First-principles data

r2SCAN+rVV10 run on 2L-Mn₂Ga₂S₅ finished: normal stiffness = 44.1 GPa/nm, shear stiffness = 12.3 GPa/nm, gap between the layers' outermost nuclei = 3.17 Å
r2SCAN+rVV10 with HSE06 band edges run on zirconia(1̄11) (baddeleyite type)–ruthenium(0001) interface finished: electron barrier = 1.75 eV